Formula & Symmetry & Functional & Remark & K$_0$ [GPa] \\
\hline
GaInMn$_2$La$_6$S$_{14}$ & P3 & r²SCAN & not the ground state & 55 \\
Mo$_8$Cr$_2$NbTa & C2/m & HSE & - & 265 \\
NaPoSe$_2$ & I4$_1$/amd & GGA-PBEsol & - & 42 \\
Fe$_5$VTi$_4$ & P4/mmm & PET-OMat-S (machine-learned potential) & - & 185 \\
Sn$_5$GaMg$_4$ & P4/mmm & PET-OMat-S (machine-learned potential) & - & 45 \\
NH$_4$At & P$\bar{4}$3m & GGA-PBEsol & - & 17 \\
ZnCdMgO$_3$ & C2/m & GGA-PBEsol & - & 157 \\
PtNbGe & P$\bar{6}$m2 & SevenNet-l3i5 (machine-learned potential) & - & 182 \\
InAl3P2As2 & Cm & GFN1-xTB (tight binding) & - & 65 \\
Zn$_6$S$_2$TeSe$_3$ & P1 & Stillinger-Weber (force field) & - & 78 \\
Nb2IrPdSi2 & Pmc21 & GGA-PBEsol & - & 238 \\
Al$_2$InZn$_2$ & I4/mmm & GGA-PBEsol & - & 67 \\